{"formula": "substitutional La on the Ru site in amorphous Ru37Ta37N26", "case": "averaged over sites", "xc": "r2SCAN", "remark": "not checked against measurements; a learned potential made the glass; some hops differ from the host atom's; only 1 site gave a value; sites were chosen for an easy hop of the host's atom", "binding energy to a neighbouring Ru vacancy (positive if they attract) [eV]": 0.66}
{"formula": "substitutional Si on the Ru site in amorphous Ru46W28N26", "case": "averaged over sites", "xc": "r2SCAN", "remark": "not checked against measurements; a learned potential made the glass; some hops differ from the host atom's; only 1 site gave a value; sites were chosen for an easy hop of the host's atom", "binding energy to a neighbouring Ru vacancy (positive if they attract) [eV]": 0.26, "activation energy of the vacancy hop relative to Ru's own (barrier difference less binding) [eV]": -1.18}